At the rev-vdW-DF2 level, the band of the Si-O stretch of OH bonded to Si (mixed with the bend of OH bonded to Si; motion of the slab's own bonds; the higher in wavenumber of 2 such; 2 modes per cell) at the reacting site before the step O-H* + Hf(MeCp)2Me(OMe) → O-Hf(MeCp)2Me* + MeOH on α-cristobalite SiO2(101) with 4.9 single silanols per nm² (1.6 nm² cell) (remark: not checked against measurements) shows an infrared intensity (per cell, field normal to the surface) of 9.3 km/mol.